Calculated properties

Task: estimate the r2SCAN+rVV10 result for TiN (001) in contact with Nb2O5 (111).
Answer: interfacial distance 1.90 angstrom